Calculated properties

trigonal BeZnS2 [P3m1], +1.5% biaxial strain in the (0001) plane / DFT-PBE / static dielectric constant 8.6
2H-silicon carbide [P6_3mc], -0.75% biaxial strain in the (10-10) plane / GFN1-xTB (tight binding) / ΔE vs. the undeformed cell 1.863 meV/atom / ⟨σ∥⟩ (tension positive) -3.535 GPa